Calculations on FeBeB (Cmcm, No. 63) with DFT (r2SCAN) yield an atomic volume of 8.0 Å³ per atom. With DFT (r2SCAN), we obtain for AlS (P2/m, No. 10) a modulus of elasticity in shear of 16 GPa and a Young's modulus (Y) of 42 GPa. Calculations on PbSn3Se4 (P2_1/m, No. 11) with r2SCAN+rVV10 yield an enthalpy of formation of -0.51 eV atom⁻¹. Calculations on CoGeNb2O8 (C2/m, No. 12) with r2SCAN+U yield a modulus of elasticity in shear of 97 GPa and a Young's modulus (Y) of 250 GPa. With linear response in r2SCAN, we obtain for TiNb2 (P-3m1, No. 164) a total EPC strength of 1.12. Calculations on Al2WCN2 (R3m, No. 160) with DFT (r2SCAN) yield a ρ of 7.37 g/cm³, a formation energy with respect to competing phases of 228 meV atom⁻¹, a cohesive energy Ec of 6.31 eV atom⁻¹ and a total density of states (TDOS) at EF of 0.20 per eV per atom. Calculations on Cs2TiSnW2O8(AsO4)2 (P1, No. 1) with hybrid DFT (HSE06) yield a lattice contribution to the thermal conductivity at 300 K, maximum over all directions (Boltzmann transport, HSE06) of 0.85 W m⁻¹ K⁻¹. Calculations on BeSeO4 (I-4, No. 82) with DD-RSH-CAM with spin-orbit coupling yield a calculated energy gap of 9.61 eV. With r2SCAN+rVV10, we obtain for CsMo3O9 (P6/mmm, No. 191) a ρ of 5.24 g/cm³, a formation energy with respect to competing phases of 19 meV atom⁻¹, a cohesive energy Ec of 5.62 eV atom⁻¹ and a total density of states (TDOS) at EF of 0.11 per eV per atom. With G0W0 from r2SCAN, we obtain for Cu2Ag2Sn (P21/m) a G0W0 electron lifetime at 2 eV of 18.6 fs, a single-shot GW inelastic MFP of excited electrons at 2 eV of 14.2 nm, a single-shot GW inelastic MFP of excited electrons at 5 eV of 3.8 nm, a quasihole lifetime at 2 eV from one-shot GW of 21.0 fs and a hole IMFP at 2 eV (G0W0) of 7.3 nm. With DFT (r2SCAN), we obtain for K3IrB (P4/nmm) an atomic volume of 41.4 Å³ per atom. Calculations on KBaMn3GaAs4 (P2, No. 3) with DFT (r2SCAN) (remark: the magnetic order is undecided) yield a max. atomic moment of 4.04 μB, a saturation magnetic polarisation Js of 0.25 T and an E(lowest non-FM order) − E(FM) of -341.6 meV per magnetic atom. With hybrid DFT (HSE06), we obtain for InPS (Pnma, No. 62) a calculated energy gap of 1.19 eV. With the Boltzmann equation for a metal (on r2SCAN's electron-phonon coupling, with PBEsol's spin-orbit correction), we obtain for ScHf2TiN4 (Cmmm, No. 65) (spin-orbit: if heavy) a r2SCAN electron-phonon resistivity at 300 K, SOC-corrected where applicable of 18.57 μΩ·cm, a phonon-limited resistivity at 300 K along the most conductive direction (r2SCAN, with any spin-orbit correction) of 17.51 μΩ·cm, a resistivity anisotropy ρ_max/ρ_min (r2SCAN, with any spin-orbit correction) of 1.17, an electron mean free path λ at 300 K (r2SCAN, with any SOC correction) of 5.3 nm, a Drude relaxation time at 300 K (r2SCAN, with any spin-orbit correction) of 6.7 fs and a 300 K resistivity of 8-nm-wide square nanowires from r2SCAN, corrected for spin-orbit interaction where applicable of 24.7 μΩ·cm. With DFT (r2SCAN), we obtain for Lu3Au3Bi4 (I-43d, No. 220) a modulus of elasticity in shear of 34 GPa and a Young's modulus (Y) of 90 GPa. With r2SCAN+rVV10, we obtain for AgCuZnSiTe4 (I-4, No. 82) an enthalpy of formation of -0.21 eV atom⁻¹. With r2SCAN, of the electrons alone, at long wavelengths, we obtain for ScAlN2 (Pna2_1, No. 33) a birefringence δ of 0.075 and an index of refraction (n) of 2.315. Calculations on Cu3GaTiSe4 (P-43m, No. 215) with hybrid DFT (HSE06) yield an enthalpy of formation of -0.60 eV atom⁻¹. Calculations on ScHfN2 (R-3m, No. 166) with DFT (r2SCAN) yield a ρ(300 K) for 8 nm × 8 nm wire from r2SCAN of 24.8 μΩ·cm. With DFT (r2SCAN), we obtain for SnGe2Si3 (P-3m1, No. 164) a modulus of elasticity in shear of 51 GPa and a Young's modulus (Y) of 124 GPa. Calculations on MgHgCd2S4 (I-42m) with hybrid DFT (HSE06) yield a calculated direct band gap of 2.21 eV and a calculated E_gap with SO coupling of 2.20 eV. With DFT (r2SCAN), we obtain for NaAgZn4Sc2O8 (R-3m, No. 166) an enthalpy of formation of -2.21 eV atom⁻¹. Calculations on CsBaP (P4/nmm, No. 129) (element: Ba) with PBEsol, harmonic yield a PBEsol frequency of the lowest zone-center optical mode (imaginary given as negative) of 23 cm^-1, an ω_max(Γ) (PBEsol, no NAC) of 202 cm^-1, a PBEsol-calculated frequency of the lowest-lying cell-doubling phonon (negative for an unstable mode) of -13 cm^-1, a most negative imaginary-mode wavenumber calculated with the PBEsol functional (0 if none) of -13 cm^-1 and a PBEsol highest phonon frequency ω_max of 221 cm^-1. With r2SCAN+rVV10, we obtain for SnGeSe4 (I-4, No. 82) a modulus of elasticity in shear of 12 GPa and a Young's modulus (Y) of 30 GPa.